formula & symmetry & system & measured & theory & remark & electron work function [eV] \\
\hline
Co2PdSi2 & P4/mbm & (100) surface, 13.2 Å film & - & HSE06 & doubtful: the cells may be in different spin or electronic states, so their differences needn't come from the stated change & 4.52 \\
intermetallic Ce$_{2}$Pd$_{2}$Cd & - & (100)-oriented slab, thickness ~12 Å, La replacing the outermost Ce atoms & - & PBEsol & - & 2.74 \\
hafnium tantalum niobium sulfide (HfTaNb$_{2}$S$_{8}$) & - & selenium atom occupying a sulfur lattice site (SeS) (next to 2 Nb and 1 Ta) in a sheet, 1-in-24 replacement & - & HSE06 & - & 5.62 \\
tetragonal intermetallic Fe$_{2}$Pt$_{3}$Ni & P4/mmm & (101) surface, t$_{film}$ = 10.4 Å & - & r2SCAN & - & 4.59 \\
Au6Ag2Ge & Cmmm & (010) surface, 14.1 Å film & - & LDA & - & 5.26 \\
BaAg2BiAs & P4/nmm & (100) surface, 7.0 Å film & - & PBEsol & - & 4.15 \\
monoclinic palladium silver sulfide (PdAgS$_{4}$) & P2/c & (010) surface, t$_{film}$ = 7.7 Å & - & N12 & - & 4.99 \\
Nb2MnPd & P4/mmm & (110) surface, 8.1 Å film & - & BLYP & - & 3.50 \\
TiTaMoIr & - & (110) film, about 9 Å thick & - & HSE06 & - & 4.68 \\
monoclinic intermetallic Mn$_{2}$Ni$_{4}$Zn$_{3}$ & C2/m & (001) surface, t$_{film}$ = 7.4 Å & - & PBEsol & - & 4.28 \\
rhombohedral intermetallic Ti$_{2}$Mo$_{5}$ & R$\bar{3}$m & (0001) surface, t$_{film}$ = 6.4 Å & - & r2SCAN & - & 3.72 \\
SrCd2 & - & (110) film, about 11 Å thick, with Zn for the outermost Cd & - & HSE12 & - & 3.14 \\
hexagonal hafnium nitride (HfN) & P6$_{3}$/mmc & (10$\bar{1}$0) surface, t$_{film}$ = 13.5 Å & HfN (Fm-3m): work function = 3.7 eV & HISS & - & 3.95 \\
tetragonal intermetallic LaPb & I4$_{1}$/amd & (001) surface, t$_{film}$ = 5.5 Å & - & LDA & - & 2.95 \\
orthorhombic TaAsTe & Immm & (001) surface, t$_{film}$ = 12.9 Å & - & r2SCAN & - & 4.85 \\
tetragonal hafnium tantalum nitride (Hf$_{4}$TaN$_{4}$) & I4/m & (001) surface, t$_{film}$ = 9.1 Å & - & r2SCAN & - & 2.98 \\
tetragonal tungsten vanadium oxide (WV$_{2}$O$_{6}$) & P4$_{2}$/mnm & (001) surface, t$_{film}$ = 17.2 Å & - & PBEsol & doubtful: the cells may differ in a second way, such as a distortion that only some of them made, so their differences needn't come from the stated change & 3.95 \\
tetragonal barium silver antimonide (BaAg$_{2}$Sb$_{2}$) & P4/nmm & (110) surface, t$_{film}$ = 7.2 Å & - & PBEsol & - & 4.06 \\
hexagonal scandium nitride (Sc$_{2}$N) & P6$_{3}$mc & (11$\bar{2}$0) surface, t$_{film}$ = 9.6 Å & - & HSE06 & - & 3.18 \\
WPd3Cu2 & P4/mmm & (110) surface, 7.8 Å film & - & r2SCAN+SOC & - & 4.70 \\
Au5Zn2 & C2/c & (001) surface, 3.7 Å film & - & r2SCAN & - & 4.55 \\
rhombohedral intermetallic Ba$_{3}$Au & R$\bar{3}$m & (11$\bar{2}$0) surface, t$_{film}$ = 6.9 Å & - & r2SCAN+D4+SOC & - & 2.37 \\
tetragonal PdFeOTe & P4/nmm & (100) surface, t$_{film}$ = 7.7 Å & - & HSE06 & doubtful & 4.78 \\
PtAu5Cu6 & Immm & (001) surface, 17.7 Å film & - & HSE03 & - & 4.72 \\